First-principles data

Crystal & Symmetry & System & Method & Remark & Result \\
\hline
BaScAuTe$_{3}$ & Cmcm, orthorhombic & - & HSE06 & - & volume per atom 30.4 A^3/atom \\
beta-tin selenide & - & ε_[001] = -1%, uniaxial & rev-vdW-DF2 & - & strain energy 0.477 meV/atom; uniaxial stress (+ tensile, − compressive) -0.552 GPa \\
C$_{4}$H$_{2}$N$_{4}$S$_{4}$ & C2/c, monoclinic & at p = 6 GPa & HSE06+D3 & doubtful: two programs disagree under rVV10 & electron effective mass m* 2.32 m_0 \\
AlSiSbN4 & R3 & - & DD-RSH-CAM & - & calculated bandgap energy 3.95 eV \\
NbCo$_{2}$Sb & Fm$\bar{3}$m, cubic & - & LDA & - & volume per atom 13.6 A^3/atom \\
C$_{4}$H$_{6}$Cl$_{10}$Ge$_{4}$ & P$\bar{1}$, triclinic & ε_[010] = -1%, uniaxial & MS0 & - & calculated minimum direct band gap 4.669 eV \\
BaGa2PbO6 & R-3 & - & LDA & - & volume per atom 15.2 A^3/atom \\
Ti$_{2}$V$_{2}$C$_{3}$ & R3m, rhombohedral & +1% biaxial strain parallel to (0001) & PET-OMat-S (machine-learned potential) & - & strain energy 3.119 meV/atom; mean in-plane stress (negative in compression) 4.486 GPa \\